Simulation summary

| Compound | Space group | Case | Method | Remark | Result |
|---|---|---|---|---|---|
| wurtzite GaN | P63mc | Si on Ga's site, charge +1, atom: Ga with 4 N at 1.94 to 2.01 Å, 3.2 Å from the defect | r2SCAN ΔSCF | such values missed their lab check, which had only other elements | Ga 2p XPS chemical shift relative to the defect-free host 0.53 eV; initial-state component of the gallium 2p XPS chemical shift, referenced to the defect-free host 0.52 eV; final-state relaxation contribution to the Ga 2p BE shift from the perfect-lattice value 0.01 eV |
| low-density a-InGaZnO4 model with ρ = 5.53 g·cm⁻³ | - | Ga atom (neighbours O at 1.83, 1.84 and 1.88 Å; H at 1.65 Å; nearest metal In at 3.02 Å; 1.65 Å from the defect) at an O vacancy holding one H (charge +1; as H on metal; the missing O was bonded to 2 In, 1 Ga and 1 Zn; nearest metals Ga at 1.8 Å, In at 2.2 Å, In at 2.6 Å, Zn at 3.6 Å and Zn at 3.7 Å) | LAK ΔSCF on r2SCAN geometries | not checked against measurements; a learned potential made the glass; includes a lasting rearrangement of the glass; without the cell's charged background, about 0.2 eV higher per unit of positive charge | EB(Ga 2p) − ⟨EB(Ga 2p, defect-free film)⟩ -0.05 eV |
| amorphous Ga2O3 | - | Ga atom (with a share of the trapped electrons; neighbours O at 1.93, 1.96 and 2.09 Å; nearest metal Ga at 2.57 Å; 3.83 Å from the defect) at an O vacancy holding one H (charge -1; as H on metal; the missing O was bonded to 3 Ga; nearest metals Ga at 1.8 Å, Ga at 1.9 Å, Ga at 2.4 Å, Ga at 3.3 Å and Ga at 3.6 Å) | HSE06 ΔSCF on r2SCAN geometries | not checked against measurements; a learned potential made the glass; metals trap two of the electrons, and in HSE06 such forms are almost never as stable as charge +1; without the cell's charged background, about 0.2 eV higher per unit of positive charge | EB(Ga 2p) − ⟨EB(Ga 2p, defect-free film)⟩ -1.44 eV |
| amorphous In-Ga-Zn-O (In:Ga:Zn = 1:1:2) | - | Ga atom (with a share of the trapped electrons; neighbours O at 1.84, 1.89 and 1.98 Å; nearest metal Zn at 2.45 Å; 2.1 Å from the defect) at an O vacancy (charge 0; the missing O was bonded to 1 In, 1 Ga and 2 Zn; nearest metals Zn at 1.8 Å, Ga at 2.1 Å, In at 2.5 Å, Zn at 2.6 Å and Zn at 2.9 Å) | HSE06 ΔSCF on r2SCAN geometries | not checked against measurements; a learned potential made the glass | EB(Ga 2p) − ⟨EB(Ga 2p, defect-free film)⟩ -0.85 eV |
| amorphous In-Ga-Zn-O (In:Ga:Zn = 2:3:1) | - | Ga atom (neighbours O at 1.81, 1.86 and 1.88 Å; H at 1.60 Å; nearest metal Zn at 3.06 Å; 1.6 Å from the defect) at an O vacancy holding one H (charge +1; as H on metal; the missing O was bonded to 2 In, 1 Ga and 1 Zn; nearest metals Ga at 1.8 Å, In at 2.1 Å, Zn at 2.5 Å, In at 2.5 Å and In at 3.6 Å) | HSE06 ΔSCF on r2SCAN geometries | not checked against measurements; a learned potential made the glass; without the cell's charged background, about 0.2 eV higher per unit of positive charge | EB(Ga 2p) − ⟨EB(Ga 2p, defect-free film)⟩ 0.09 eV |
| amorphous In-Ga-Zn-O (In:Ga:Zn = 2:1:2) | - | Ga atom (neighbours O at 1.89, 1.90, 1.92 and 2.10 Å; H at 1.71 Å; nearest metal In at 3.11 Å; 1.71 Å from the defect) at an O vacancy holding one H (charge +1; as H on metal; the missing O was bonded to 3 In and 1 Ga; nearest metals Ga at 1.9 Å, In at 2.2 Å, In at 2.4 Å, In at 2.5 Å and Ga at 3.4 Å) | r2SCAN ΔSCF | not checked against measurements; a learned potential made the glass; without the cell's charged background, about 0.2 eV higher per unit of positive charge | EB(Ga 2p) − ⟨EB(Ga 2p, defect-free film)⟩ 0.34 eV |
| amorphous In-Ga-Zn oxide (In:Ga:Zn = 1:3:2) | - | Ga atom (neighbours O at 1.80, 1.82, 1.86 and 2.00 Å; nearest metal Ga at 3.02 Å; 2.46 Å from the defect) at interstitial H (charge +1; as a hydroxyl; nearest metals Ga at 2.5 Å, Ga at 2.6 Å, In at 2.9 Å, In at 3.3 Å and Zn at 3.5 Å) | r2SCAN ΔSCF | not checked against measurements; a learned potential made the glass; without the cell's charged background, about 0.2 eV higher per unit of positive charge | EB(Ga 2p) − ⟨EB(Ga 2p, defect-free film)⟩ 0.59 eV |
| amorphous In-Ga-O with In:Ga = 2:1 | - | Ga atom (neighbours O at 1.77, 1.83, 1.87 and 1.91 Å; nearest metal In at 2.65 Å; 2.71 Å from the defect) at an O vacancy (charge +2; the missing O was bonded to 2 In and 2 Ga; nearest metals Ga at 2.2 Å, In at 2.6 Å, In at 2.7 Å, Ga at 2.7 Å and Ga at 3.4 Å) | LAK ΔSCF on r2SCAN geometries | not checked against measurements; a learned potential made the glass; without the cell's charged background, about 0.2 eV higher per unit of positive charge | EB(Ga 2p) − ⟨EB(Ga 2p, defect-free film)⟩ 0.25 eV |
| amorphous In-Ga-Zn-O (In:Ga:Zn = 3:1:1) | - | metal with a share of the trapped electrons at an O vacancy holding one H (charge -1; with two electrons trapped on metals) | HSE06 ΔSCF on r2SCAN geometries | not checked against measurements; a learned potential made the glass; without the cell's charged background, about 0.2 eV higher per unit of positive charge; most sites may ionize in a larger cell; some sites include a lasting rearrangement of the glass; most sites are probably less stable than at charge +1 | Ga 2p core-level shift (CLS) averaged over 5 Ga sites and referenced to the mean Ga binding energy in the defect-free film -0.45 eV; Ga 2p BE shift vs. the defect-free film's Ga mean (lowest of 5 Ga sites) -0.90 eV; Ga 2p core-level binding energy shift relative to the Ga average in the defect-free film (maximum over 5 sites where the atom is Ga) -0.06 eV; In 3d core-level shift (CLS) averaged over 10 In sites and referenced to the mean In binding energy in the defect-free film -0.52 eV; In 3d BE shift vs. the defect-free film's In mean (lowest of 10 In sites) -1.07 eV; In 3d core-level binding energy shift relative to the In average in the defect-free film (maximum over 10 sites where the atom is In) -0.13 eV |
| amorphous In-Ga-Zn-O (In:Ga:Zn = 1:4:1) | - | Ga atom (neighbours O at 1.82, 1.86, 1.86 and 1.92 Å; nearest metal Ga at 3.06 Å; 2.2 Å from the defect) at an O vacancy (charge +2; the missing O was bonded to 3 Ga; nearest metals Ga at 2.0 Å, Ga at 2.1 Å, Ga at 2.2 Å, Ga at 2.9 Å and Ga at 3.5 Å) | LAK ΔSCF on r2SCAN geometries | not checked against measurements; a learned potential made the glass; includes a lasting rearrangement of the glass; without the cell's charged background, about 0.2 eV higher per unit of positive charge | EB(Ga 2p) − ⟨EB(Ga 2p, defect-free film)⟩ 0.52 eV |
| bixbyite In2O3 | Ia-3 | gallium substituting for indium paired with an indium monovacancy, charge -3, on the In site with 6 O at 2.18 Å and the In site with 6 O at 2.13 to 2.23 Å, atom: Ga with 6 O at 1.87 to 2.21 Å, part of the defect | PBEsol ΔSCF on r2SCAN geometries | such values missed their lab check, which had only other elements | Ga 2p core-level binding energy shift relative to substitutional Ga on the In site in charge state 0 -0.90 eV |
| zinc-blende GaAs | F-43m | antimony substituting for gallium, charge +2, atom: Ga with 4 As at 2.44 to 2.50 Å, 4.1 Å from the defect | HSE06 ΔSCF on r2SCAN geometries | such values missed their lab check, which had only other elements; one k-point can split like atoms by about 0.3 eV | Ga 2p XPS chemical shift relative to the defect-free host 0.53 eV |
| amorphous Ga-Zn-O with Ga:Zn = 1:5 | - | Ga atom (with a share of the trapped electrons; neighbours O at 1.90, 1.93 and 1.97 Å; nearest metal Zn at 2.41 Å; 2.93 Å from the defect) at an O vacancy holding one H (charge -1; as H on metal; the missing O was bonded to 1 Ga and 2 Zn; nearest metals Zn at 1.8 Å, Zn at 2.1 Å, Zn at 2.7 Å, Zn at 2.7 Å and Ga at 2.9 Å) | LAK ΔSCF on r2SCAN geometries | not checked against measurements; a learned potential made the glass; metals trap two of the electrons, and in HSE06 such forms are almost never as stable as charge +1; without the cell's charged background, about 0.2 eV higher per unit of positive charge | EB(Ga 2p) − ⟨EB(Ga 2p, defect-free film)⟩ -0.37 eV |
| amorphous In-Ga-Zn oxide (In:Ga:Zn = 1:3:6) | - | Ga atom (with a share of the trapped electrons; neighbours O at 1.89, 1.95 and 2.02 Å; nearest metal Zn at 2.52 Å; 1.55 Å from the defect) at an O vacancy (charge 0; the missing O was bonded to 1 Ga and 3 Zn; nearest metals Zn at 1.5 Å, Ga at 1.5 Å, Zn at 2.0 Å, Zn at 2.3 Å and Zn at 3.4 Å) | LAK ΔSCF on r2SCAN geometries | not checked against measurements; a learned potential made the glass | EB(Ga 2p) − ⟨EB(Ga 2p, defect-free film)⟩ -0.16 eV |
| amorphous In-Ga-O with In:Ga = 1:2 | - | Ga atom (neighbours O at 1.86, 1.87, 1.88 and 1.89 Å; nearest metal Ga at 2.91 Å; 2.47 Å from the defect) at interstitial H (charge +1; as a hydroxyl; nearest metals Ga at 2.5 Å, In at 2.6 Å, In at 2.6 Å, In at 2.9 Å and In at 2.9 Å) | r2SCAN ΔSCF | not checked against measurements; a learned potential made the glass; includes a lasting rearrangement of the glass; without the cell's charged background, about 0.2 eV higher per unit of positive charge | EB(Ga 2p) − ⟨EB(Ga 2p, defect-free film)⟩ 0.43 eV |
| amorphous In-Ga-Zn oxide (In:Ga:Zn = 1:2:1) | - | Ga atom (neighbours O at 1.85, 1.96 and 1.99 Å; H at 1.55 Å; nearest metal Zn at 3.15 Å; 1.55 Å from the defect) at an O vacancy holding one H (charge +1; as H on metal; the missing O was bonded to 3 Ga; nearest metals Ga at 1.7 Å, Ga at 2.7 Å, Zn at 3.2 Å, Ga at 3.3 Å and Zn at 3.5 Å) | LAK ΔSCF on r2SCAN geometries | not checked against measurements; a learned potential made the glass; without the cell's charged background, about 0.2 eV higher per unit of positive charge | EB(Ga 2p) − ⟨EB(Ga 2p, defect-free film)⟩ 0.21 eV |